compound & space group & system & theory & remark & result \\
\hline
Langmuir–Hinshelwood step from Rh(acac)3* and O* to Rh(CH$_{3}$C(O)CHC(CH$_{2}$)O)(acac)2* and OH* on Rh(100) & - & acac: acetylacetonate & harmonic transition-state theory on RPBE//rev-vdW-DF2 & - & log₁₀(k$_{1}$/s⁻¹), forward step, per site with θ = 1 for each adsorbed reactant, T = 200 °C 5.5; log₁₀(k$_{1}$/s⁻¹), forward step, per site with θ = 1 for each adsorbed reactant, T = 300 °C 6.8; log₁₀(k$_{1}$/s⁻¹), forward step, per site with θ = 1 for each adsorbed reactant, T = 400 °C 7.6; log10 of the backward rate constant in site⁻¹ s⁻¹ at 300 °C and unit coverages 1.6 \\
molybdenum-doped GeO$_{2}$ in the rutile (P42/mnm) structure (Mo on 4.17% of Ge sites, 1.5×10²¹ Mo atoms per cm³) & - & neutral dopants on a regular lattice, r2SCAN cell of the dopant-free crystal, SOC off & LAK on r2SCAN geometries & not checked against measurements & first moment of the lowest minority-spin Mo d conduction-band level above the VBM 3.84 eV; lower band edge of the lowest minority-channel Mo d resonance in the conduction band with respect to the VBM 3.73 eV; top of the lowest minority-spin Mo d level in the conduction band above the valence band edge 3.93 eV; filling of the lowest minority-spin Mo d level in the conduction band 0.0 %; percentage of the lowest minority-spin Mo d level in the conduction band residing on Mo 79 % \\
CCHCHCHCC_ad on the Si-terminated (112) facet of tetragonal WSi$_{2}$ in the presence of 14.5 preadsorbed silicon atoms per nm² & - & surface cell area 1.24 nm² & RPBE//rev-vdW-DF2 & the same calculation in rev-vdW-DF2 missed its lab check on clean surfaces; the surface itself rearranges; the layer rearranges into a higher form than its reference, and a lower one may exist; the search may have missed a lower arrangement of the layer & ΔE$_{f}$ [CH$_{4}$(g)/H$_{2}$(g) reference] 9.31 eV \\
TaC & Fm-3m & Bi on C's site & optB86b-vdW on r2SCAN geometries & not checked against measurements; may not be converged with the cell's size & solution energy of Bi relative to bulk Bi and diamond 10.22 eV \\
SiH$_{2}$I$_{2}$ + SiCl(CH$_{3}$)$_{3}$ → SiHClI$_{2}$ + SiH(CH$_{3}$)$_{3}$ (gas-phase ligand exchange) & - & - & PBE0-D3(BJ)//ωB97X-D3(BJ) & not checked against measurements & ΔH$_{rxn}$ at 298 K 26.4 kJ mol⁻¹ \\
wurtzite AlN & P6$_{3}$mc & Ni substitutional on Al ($\mathrm{Ni_{Al}}$), charge -2, spin 1/2, about Cs symmetry, nucleus: N with 4 Al at 1.88 to 1.90 Å, 3.18 Å from the atom with the most spin & DFT-HSE06 & - & principal component of A(¹⁴N) with the smallest absolute value 1.92 MHz; ¹⁴N HFC principal value A$_{ii}$ (second largest in magnitude) 1.92 MHz; principal ¹⁴N hyperfine coupling constant of largest magnitude 3.40 MHz; core spin-polarisation contribution to the ¹⁴N Fermi contact term -0.28 MHz \\
amorphous SiO2 with 4.1 Si-CH3 per nm² & - & C atom (in a molecule with no bond to the surface; bonded to 3 C and Hf; one of 2 alike) of intact adsorbed Hf(MeCp)2Me(OMe), coverage 0.69 per nm² & r2SCAN ΔSCF on r2SCAN+rVV10 geometries & not checked against measurements; one small patch, and a learned potential made the glass & initial-state part of the C 1s shift (relative to C bonded to 3 C and Hf in gaseous Hf(MeCp)2Me(OMe)) -0.29 eV; final-state (screening) part of the C 1s shift (relative to C bonded to 3 C and Hf in gaseous Hf(MeCp)2Me(OMe)) -0.60 eV \\
hydroxylated (0001) face of La$_{2}$O$_{3}$ in the hexagonal phase with an areal density of 10.0 OH per nm² & - & band of the antisymmetric La-O stretch of OH bonded to three La (mixed with the bend of OH bonded to three La; one mode per cell) at the reacting site before the step O-H* + SiMe3(NMe2) → O-SiMe3* + HNMe2, cell area 1.2 nm² & DFT-PBEsol & not checked against measurements; one of several forms of this termination; less sure, as it couples to atoms that were held & I$_{IR}$ per cell (E ⊥ surface) 0.6 km/mol \\
gaseous HNEt2 & - & name: diethylamine & binary-encounter-Bethe (BEB) theory on G0W0 levels//ωB97X-D3(BJ) & not checked against measurements & electron kinetic energy at the ionisation cross-section peak (E$_{peak}$) 74 eV \\
interstitial N at the coincidence interface of Si-terminated CoSi2(111) with N-terminated wurtzite AlN(000-1) & - & A = 1.10 nm² per solute, coincidence lattice of 9:13 surface meshes, azimuthal rotation 13.9°, AlN strained by 0.7% and 0.7% & DFT-r2SCAN & not checked against measurements; an idealized interface, with no sites tried inside the AlN; the conductor would break within itself first; includes a transfer of charge that parted faces wouldn't have & free-surface segregation energy from its most stable form, which pushes one Co off its site into an interstice, in bulk CoSi2 (negative if bound) (solute on the AlN fracture surface) -1.42 eV \\
product-side complex on the gas-phase ligand-exchange pathway from TaHI$_{4}$ + AlH$_{3}$ to TaH$_{2}$I$_{3}$ + AlH$_{2}$I & - & singlet spin state & ωB97M-V//ωB97X-D3(BJ) & not checked against measurements & H$_{rel}$ (298 K, separated reactants as zero) -133.2 kJ mol⁻¹ \\
zinc-blende GaAs & - & Se–Zn defect pair ($\mathrm{Se_{As}}$–$\mathrm{Zn_{Ga}}$), charge 0, atom: Se with 3 Ga at 2.52 to 2.53 Å and 1 Zn at 2.58 Å, part of the defect & DFT-r2SCAN & - & QTAIM atomic charge of Se in the ground state -0.75 e \\